First-principles data

[r2SCAN meta-GGA] zirconium(IV) carbide (#225), C-site Sn (SnC): Sn Bader charge = -0.81 e, atomic magnetic moment of tin = 0 μB, relaxation volume = 20.1 Å3, closest Sn-Zr contact = 2.61 Å, closest Sn-C contact = 3.36 Å
[r²SCAN on r²SCAN+rVV10 geometries] a-InGaZnO₄ with OH coverage of 6.9 nm⁻², Sn atom (in C5H14NOSn; bonded to O, C and N, and to 2 O of the surface) of the adsorbed product of the step O-Sn(iPr)(NMe2)2* + H2O → O-Sn(iPr)(NMe2)(OH)* + HNMe2 (earlier: Sn(iPr)(NMe2)3 binds at O-H and loses NMe2 as HNMe2), 0.86 nm⁻² coverage (remark: one small patch, and a learned potential made the glass; the surface is metastable, as it has a lower form; the product may have lower forms): ground-state Bader charge of Sn = 2.13 e, Bader atomic charge q(Sn) in the core-hole final state, hole charge counted = 2.34 e, adsorbate's uptake of Bader electrons in response to core ionisation (overstates the charge transfer) = 0.32